First-principles data

| compound | space group | case | method | formation energy E_f [eV] |
|---|---|---|---|---|
| Mg2Ni3In | P63/mmc | neutral Ni vacancy defect (VNi), 36-atom supercell, elemental reference states | PET-OMat-S (machine-learned potential) | 1.04 |